{"formula": "Al solute at the fcc Cu Σ5 (001) twist grain boundary", "case": "one solute per 0.64 nm² of GB, occupying the most loosely packed Cu site", "xc": "r2SCAN", "remark": "this method missed its lab check", "solute binding energy relative to a substitutional site in bulk Cu, negative if bound [eV]": -0.10}